DFT results

Ge7Te8 [Fm-3m], (111) surface
functional: r²SCAN
workfunction: 4.8 eV

Ba2FeScO6 [P6_3mc, no. 186]
functional: r2SCAN+U
incompressibility: 107 GPa

(001)-oriented zinc aluminum telluride surface [I-42m, no. 121]
functional: r²SCAN
remark: may be polar
surface formation energy: 0.6 J m⁻²

La4InS3 [Pm-3m, no. 221]
functional: r²SCAN
total magnetic moment per atom: 0.0 μ_B/atom

ZrTiTe4 [P-3m1], spin-orbit: if heavy
functional: Eliashberg theory (on r2SCAN's linear response, with PBEsol's spin-orbit correction)
superconducting transition temperature from isotropic Eliashberg theory: 0.0 K
T_c (anisotropic Eliashberg, r2SCAN, any SOC correction included): 0.0 K
electron-phonon interaction constant λ: 0.30
ω_log (r2SCAN, with any SOC correction): 12.0 meV
Sommerfeld constant from r2SCAN with any spin-orbit coupling correction included: 5.26 mJ/(mol K²)
electron–phonon coupling constant times mean square phonon energy (r2SCAN, including any spin–orbit correction): 57 meV²

Li2PdAu [P4/mmm, no. 123]
functional: phonons alone in r2SCAN, at 300 K
electron λ_mfp (300 K, r2SCAN): 27.9 nm

Zr2CO [C2/c, no. 15]
functional: linear response in r2SCAN
electron-phonon interaction constant λ: 0.51

Ag4HgP12 [P2_1/c, no. 14], temperature: 300
functional: Boltzmann equation in the hybrid HSE06
HSE06 lattice thermal conductivity κ_lat at 300 K, averaged over x, y and z: 0.88 W/m·K
lattice thermal conductivity along the least conductive direction at 300 K (BTE, HSE06): 0.82 W/m·K
ratio of maximum to minimum directional lattice thermal conductivity at 300 K from the Boltzmann transport equation with HSE06: 1.17
average phonon linewidth as a percentage of frequency at 300 K from a BTE calculation at the HSE06 level: 3.10 %
off-diagonal share of the lattice thermal conductivity at 300 K in an HSE06 BTE calculation: 20.00 %

Ir2B [P6_3/mmc, no. 194]
functional: r²SCAN
ΔE_f: -0.2 eV atom⁻¹

CuPdO2 [I4_122, no. 98], temperature: 300
functional: r2SCAN+U
remark: without scattering by spins
largest eigenvalue of κ_lat (r2SCAN+U, phonon BTE, T = 300 K): 61.06 W/m·K
orientation-averaged κ_ph at 300 K with all elements monoisotopic (Boltzmann transport, r2SCAN with a Hubbard U correction): 63.64 W/m·K
BTE-calculated LTC along the a axis at 300 K using r2SCAN+U: 61.06 W/m·K
b-axis κ_L at 300 K from the phonon BTE with r2SCAN+U: 61.06 W/m·K
phonon thermal conductivity in the c direction at 300 K from the BTE with r2SCAN+U force constants: 57.63 W/m·K

Ta2MoSi6 [C222, no. 21], gap: HSE06, wavelength: 365, period: 100, width: 30, height: 150
functional: an index that was given by hand
remark: a lower bound, with an index that was given by hand
wire-grid polarizer extinction ratio at 365 nm: 67.6 dB

(111)-oriented Ca3MgS4 surface [P4/mmm, no. 123]
functional: r²SCAN
surface formation energy: 0.6 J m⁻²

Ru2BeSi [Fm-3m]
functional: time-dependent r2SCAN
main peak position of the TDDFT energy-loss function: 25.6 eV

ZrOSe [P213]
functional: r²SCAN
incompressibility: 133 GPa

InTaO3 [Fd-3m]
functional: r2SCANh
total magnetic moment per atom: 0.0 μ_B/atom

zinc hexafluorogermanate [R-3, no. 148]
functional: HSE06
calculated energy gap: 7.2 eV

(10-1)-oriented thionyl fluoride surface [P2_1/c, no. 14]
functional: r2SCAN+rVV10
surface formation energy: 0.1 J m⁻²

Bi4Sc2In6Ga4O21 [Cm, no. 8]
functional: r²SCAN
⟨σ_abs⟩/V over the 700–1350 nm band for a small sphere in H₂O: 30.5 μm² per μm³
⟨σ_abs⟩/V over the 400–700 nm band for a small sphere in H₂O: 14.3 μm² per μm³

tungsten trioxide [Pbcm, no. 57]
functional: strained cells' stresses (r2SCAN)
P-wave modulus (AMSET input): 100 GPa

(110)-oriented MgTiON surface [P4/mmm, no. 123]
functional: r²SCAN
workfunction: 2.1 eV

spinel Lu2CdS4, gap: HSE06, wavelength: 400, thickness: 500
functional: r2SCAN+rVV10
calculated Kane energy at the minimum direct band gap: 1.26 eV

Be3PdTe4 [P42/mmc], temperature: 300
functional: HSE06
lattice thermal conductivity (LTC) along the highest-LTC direction, HSE06-BTE, 300 K: 32.15 W/m·K
average isotopically pure lattice thermal conductivity at 300 K (BTE, HSE06): 29.93 W/m·K
HSE06-BTE ratio of four-phonon to total scattering for heat-conducting modes at T = 300 K: 7.5 %
thermal-conductivity-weighted median phonon mean free path at 300 K from HSE06 BTE calculations: 90.7 nm
κ_lat (a axis, 300 K, HSE06 BTE): 32.15 W/m·K
b-axis lattice thermal conductivity at 300 K (HSE06, phonon BTE): 32.15 W/m·K

Cu2ZnGeTeS3 [Cm, no. 8]
functional: Boltzmann equation in r2SCAN
off-diagonal fraction κ_OD/κ_L at 300 K (BTE, r2SCAN): 1.76 %
lattice thermal conductivity anisotropy ratio κ_max/κ_min at 300 K (BTE, r2SCAN): 1.25
lattice thermal conductivity along the least conductive direction at 300 K (BTE, r2SCAN): 5.82 W/m·K
mean relative phonon linewidth at 300 K (BTE, r2SCAN): 2.70 %
direction-averaged lattice contribution to the thermal conductivity at 300 K from Boltzmann transport theory at the r2SCAN level: 6.49 W/m·K

aluminum nitride [Pbam, no. 55]
functional: DD-RSH-CAM
calculated energy gap: 6.3 eV
expt.: AlN (wurtzite, P63mc): band gap = 6.2 eV (298 K)